[PET-OMAD-S (machine-learned potential)] Pd3Au2Ga2 (C2/m, #12), ε_[001] = -3%, uniaxial (remark: doubtful: the cells may differ in a second way, such as a distortion that only some of them made, so their differences needn't come from the stated change): E_strain = 2.947 meV atom⁻¹, longitudinal stress in uniaxial tension (+) or compression (−) = -1.082 GPa
[rVV10] C3H9ClSi (P21/m, #11), applied [001]–[010] shear of +3.6%: E_strain = 0.137 meV atom⁻¹, shear component of the stress tensor = 0.132 GPa
[r2SCAN+D3(BJ)] C18H16Cl2N4O2S2 (P-1, #2) (remark: doubtful): effective mass of electrons = 2.56 mₑ
[rev-vdW-DF2] Ga7AlTe2Se6 (P3m1, #156), ε_[1-100] = -2%, uniaxial: effective mass of electrons = 0.39 mₑ